r2SCAN run on Al3Ga3Ta2 (111) surface (space group #115) finished: specific surface energy = 1.73 J/m2
r2SCAN+rVV10 run on Bi3In3Sn10 (30-31) surface (space group #189) (remark: perhaps lowered by a distortion) finished: specific surface energy = 0.39 J/m2
r2SCAN run on ClNZn2 (210) surface (space group #33) finished: specific surface energy = 0.76 J/m2
r2SCAN run on La2S5Zr (011) surface (space group #62) finished: specific surface energy = 0.60 J/m2
r2SCAN run on BN2Ti4 (130) surface (space group #63) finished: specific surface energy = 2.10 J/m2
r2SCAN+rVV10 run on SrIn2As2 (space group P63/mmc), (20-21) surface finished: specific surface energy = 0.85 J/m2
r2SCAN run on In3Pd2Sc3 (11-20) surface (space group #189) finished: specific surface energy = 1.30 J/m2
r2SCAN run on AsNd5S5 (101) surface (space group #12) finished: specific surface energy = 0.62 J/m2
r2SCAN run on BGaPt3 (10-17) surface (space group #155) (remark: perhaps lowered by a distortion) finished: specific surface energy = 1.31 J/m2
r2SCAN run on CaNiZn (10-12) surface (space group #189), no spin (remark: perhaps lowered by a distortion) finished: specific surface energy = 0.83 J/m2
r2SCAN+rVV10 run on thiogallate-type Al2CdSe4 (121) surface finished: specific surface energy = 0.69 J/m2
r2SCAN run on GeMg6O8 (311) surface (space group #225) (remark: may be polar) finished: specific surface energy = 2.16 J/m2
r2SCAN run on Cd2Zn (space group Fm-3m), (311) surface finished: specific surface energy = 0.68 J/m2
r2SCAN+rVV10 run on SnSb2Te4 (space group R-3m), (0001) surface finished: specific surface energy = 0.16 J/m2
r2SCAN run on Ba2Sb2Zn (010) surface (space group #72) finished: specific surface energy = 0.32 J/m2
r2SCAN run on garnet-type Ga3La3Lu2O12 (100) surface (remark: may be polar) finished: specific surface energy = 1.84 J/m2